Computed values

When Ti3RhPtIn3 in #174 is calculated with r2SCAN meta-GGA, the K_0 is 134 GPa.